At the harmonic transition-state theory on r2SCAN+rVV10//rev-vdW-DF2 level, dissociation of adsorbed SiHCl$_{3}$ into adsorbed SiHCl$_{2}$ and adsorbed Cl on Si-terminated MnP-type RhSi(011) (axes b < a < c) precovered with 12.6 Si atoms/nm² (slab cell with a surface area of 1.58 nm²) (remark: the same calculation in rev-vdW-DF2 missed its lab check on clean surfaces' barriers; the surface itself rearranges; the search may have missed a lower arrangement of the layer; the saddle is mainly another motion than the bond's breaking) shows a log10 of the backward rate constant in s⁻¹ (300 °C, per site at unit coverages) of 0.6.

At the r2SCAN ΔSCF on r2SCAN+rVV10 geometries level, a C atom (in C12H10Co2O6; bonded to H, 2 C and 2 Co) of reacted dicobalt hexacarbonyl tert-butylacetylene (rearranged) on clean AlN(10$\bar{1}$0) (coverage = 0.59/nm2) (remark: not checked against measurements; other products may be lower; less sure, as electrons probably drifted into a level that the hole pulls down) shows a core-level C 1s binding-energy shift (relative to C bonded to H, C and 2 Co in gaseous CCTBA) of 0.12 eV and a final-state (screening) part of the C 1s shift (relative to C bonded to H, C and 2 Co in gaseous CCTBA) of -0.80 eV.